Simulation summary

crystal, space group, functional, density [g cm⁻³], energy relative to competing phases [meV per atom], experiment
WOF4, I4/m, r2SCAN+U+rVV10, 4.67, 62, WOF4 (phase not stated): density = 5.07 g/cm³